Computed values

Within r2SCAN+rVV10, EuCuScTe<sub>3</sub> (europium copper scandium telluride) in Cmcm is found to have a first-neighbor distance r(Cu–Te) of 2.60 angstrom, a first-neighbor distance r(Sc–Te) of 2.93 angstrom and a first-neighbor distance r(Eu–Te) of 3.27 angstrom.